With r2SCAN, we obtain for Li2CdSn (P63/mmc) a magnetic moment of 0.00 μB per atom.

Calculations on Mn2OCl2 (I-4m2) with r²SCAN+U+rVV10 yield a magnetic moment of 0.00 μB per atom.

With r2SCAN, we obtain for orthorhombic Th3NbInSn4 (Cmcm) a magnetic moment of 0.00 μB per atom.

With r2SCAN, we obtain for Ag5O(SO4)2 (I4mm) a magnetic moment of 0.06 μB per atom.

With r²SCAN+rVV10, we obtain for LiCrVTe3 (R-3) a magnetic moment of 1.00 μB per atom.

Calculations on B2 HfCo (Pm-3m) with PBE yield a magnetic moment of 0.46 μB per atom.

Calculations on Cs2CoAuF6 (I4/mmm) with r²SCAN+U (remark: the magnetic order is undecided) yield a magnetic moment of 0.00 μB per atom.

With r2SCAN, we obtain for cubic Cs2KRhF6 (Fm-3m) a magnetic moment of 0.00 μB per atom.

Calculations on LiCa2Si2 (P4/mbm) with r2SCAN yield a magnetic moment of 0.00 μB per atom.

Calculations on triclinic Eu3SnI8 (P1) with r²SCAN+rVV10 (remark: the magnetic order is undecided) yield a magnetic moment of 1.75 μB per atom.

Calculations on tetragonal In2CrS4 (I4_1/amd) with r2SCAN yield a magnetic moment of 0.00 μB per atom.

With PBE, we obtain for trigonal Mn7Ge2 (P-3m1) a magnetic moment of 0.47 μB per atom.

With r²SCAN+U, we obtain for triclinic MgV3O6 (P1) a magnetic moment of 0.50 μB per atom.

With PBE, we obtain for monoclinic K2FeAlO4 (Pc) a magnetic moment of 0.00 μB per atom.

Calculations on monoclinic SrB2O4 (C2/c) with r²SCAN+rVV10 yield a magnetic moment of 0.00 μB per atom.

With r2SCAN, we obtain for G-phase Sc6Ni16Si7 (remark: the magnetic order is undecided) a magnetic moment of 0.03 μB per atom.